formula  space group  case  functional  remark  result
gas-phase silylation reaction BBr$_{3}$ + Si$_{2}$Cl$_{6}$ → BBr$_{2}$SiCl$_{3}$ + SiBrCl$_{3}$  -  -  ωB97X-D3(BJ)  -  entropy of reaction at 298 K and 1 bar 17.5 J/(mol K); ΔZPE of reaction 0.5 kJ mol⁻¹
polar orthorhombic (Pca21) Hf0.25Zr0.75O2 with Ba on 3.12% of the cation sites and compensating vacancies on 1.56% of the O sites  -  stress-free, one quasi-random Zr24Hf7BaO63 cell  r2SCAN  not checked against measurements  B$_{VRH}$ 193 GPa; G$_{VRH}$ 101 GPa
Rh  Fm-3m  cleavage through a sheet of Mn on Rh sites in the (111) plane, 4.0 Mn per nm² or 1 per 4 primitive cells of the plane, neutral cell, cut between atomic planes 2.19 Å apart  PBEsol on rescaled r2SCAN geometries  not checked against measurements  relaxed cleavage energy (sum over both faces) 4.91 J m-2
3C-SiC  F-43m  interstitial Si, 3C polytype, charge +2, spin 1, about C3v symmetry, nucleus: Si with 4 C at 1.82 to 2.01 Å and 1 Si at 2.38 Å, 2.38 Å from the atom with the most spin, mean of 3 alike  HSE06  the ground state is unsure; the cell is far too small for this state; the isotropic part lacks core polarization  ²⁹Si a$_{iso}$ -2.30 MHz; ²⁹Si dipolar hyperfine coupling T (A∥ = a$_{iso}$ + 2T) -0.67 MHz
TiAlN$_{2}$  I4$_{1}$/amd  interstitial vanadium atom, ordered alloy  optB86b-vdW on r2SCAN geometries  not checked against measurements; a lower, disordered structure isn't counted; it pushes an atom of Al off its site  solution energy of V relative to bulk V 7.96 eV
gaseous 1-C4F8  -  name: octafluoro-1-butene  binary-encounter-Bethe (BEB) theory on G0W0 levels//ωB97X-D3(BJ)  this method missed its lab check  peak electron-impact total ionization cross section (TICS) 15.0 Å²
Al(N(CH3)2) adsorbed on Al-terminated NiAl(100)  -  -  rev-vdW-DF2  this method missed its lab check  formation energy referenced to solid Al and gas-phase CH$_{4}$, NH$_{3}$ and H$_{2}$ 0.28 eV
reaction Ir(EtCp)(cod)* + O* → Ir(EtCp)* + cyclo[CH(O)CH2CH2CHCHCH2CH2CH]* on Ir(111) precovered with 5.0 O per nm²  -  1.61 nm² cell, cod: 1,5-cyclooctadiene  rev-vdW-DF2  DFT didn't follow the whole path  length of the breaking Ir-C bond in the transition state 2.12 Å; forming C-O bond distance at the TS 3.19 Å; TS imaginary mode frequency with a frozen slab (absolute value) 122 cm⁻¹; Q$_{ads}$^TS (Bader, net) -0.10 e; ZPE correction to the forward barrier -0.11 eV